formula  symmetry  system  theory  result
TiS2Br2  #12  -  CAM-B3LYP  calculated Eg (direct) 4.992 eV
CdPb4Se5  I4/mmm  +1% biaxial strain in the (110) plane  DFT-HSE06  calculated band gap 0.88 eV